Simulation summary

Within DFT-PBEsol, Se2TeZn3 [P3m1] is found to have an average electron effective mass of 0.08 m₀. Within HSE06+D3(BJ), C4F6I2Te [C2/c] is found to have an average electron effective mass of 2.43 m₀. Cl4S2Sc4SeTe [Cm] was studied in rev-vdW-DF2 (remark: doubtful), where its average electron effective mass equals 1.09 m₀. Within r2SCAN+D3(BJ), C12H12N2Te2 [P-1] (at 2 GPa) is found to have an average electron effective mass of 0.94 m₀. Within WC, B3 BeSe ((111)-plane biaxial strain: -2%) is found to have an average electron effective mass of 0.33 m₀. Within MVS, Pt2S4Te2Ti [C2/m] (remark: doubtful: the gap is so narrow that the bands may be inverted) is found to have an average electron effective mass of 3.32 m₀. Within HSE06+D3(BJ), Mg2Ga2O2Se3 [P-3m1] is found to have an average electron effective mass of 0.22 m₀. Within DFT-PBEsol, MgGeF6 [P-31c] is found to have an average electron effective mass of 0.62 m₀. Within GLLB-SC, β-F2Kr (at 2 GPa) (remark: doubtful) is found to have an average electron effective mass of 1.48 m₀. Within r2SCAN+D3(BJ), Br2FLa [R3m] (remark: doubtful) is found to have an average electron effective mass of 2.76 m₀. F2H18N2PdSn6 [C2/m] was studied in r2SCAN+rVV10 (remark: doubtful), where its average electron effective mass equals 0.81 m₀. Within MS2, Mg2MnSe3 [Imm2] (at 2 GPa) is found to have an average electron effective mass of 0.99 m₀. perovskite CaH3Rb (+2.4% biaxial (001) strain at constant perpendicular cell length) was studied in DFT-HSE06 (remark: doubtful), where its average electron effective mass equals 0.49 m₀. N6Zn [C2] ((010)-plane biaxial strain: +0.8%) was studied in DFT-r2SCAN (remark: doubtful), where its average electron effective mass equals 1.32 m₀. demicheleite-(Br) (BiBrS) ((010)-plane biaxial strain: +1.2%) was studied in GLLB-SC, where its average electron effective mass equals 0.48 m₀. Within DFT-HSE06, MgO3V [Cmcm] ((100)-plane biaxial strain: +1.6%) is found to have an average electron effective mass of 2.05 m₀. Bi2GaS6Sb [R3m] (at 3 GPa) was studied in HSE06+D3(BJ), where its average electron effective mass equals 0.23 m₀. C6H7N3O3 [P21/c] ((001)-plane biaxial strain: -0.8%) was studied in rVV10 (remark: doubtful), where its average electron effective mass equals 3.84 m₀. Mo3S4Se2 [Cm] was studied in GFN1-xTB (tight binding) (remark: doubtful: it relaxed to a cell whose proportions differ from the given one's by over 8%), where its average electron effective mass equals 0.89 m₀. C8H5ClP4 [P-1] was studied in r2SCAN+D3(BJ), where its average electron effective mass equals 1.70 m₀. Within DFT-PBEsol, HfMgO5Ti [Cmc21] ((001)-plane biaxial strain: +2.4%) (remark: doubtful) is found to have an average electron effective mass of 2.95 m₀. Within DFT-r2SCAN, Cl6InNa2Sc [R3] (uniaxial strain ε = +0.75% along [1-100]) (remark: doubtful) is found to have an average electron effective mass of 5.49 m₀. POBr3 [Pmn21] (on the lattice of POCl3) was studied in rev-vdW-DF2 (remark: doubtful), where its average electron effective mass equals 1.15 m₀. Within DFT-PBEsol, vacancy-ordered double perovskite Br6Cs2Te [Fm-3m] (uniaxial strain ε = +1.5% along [001]) is found to have an average electron effective mass of 0.40 m₀.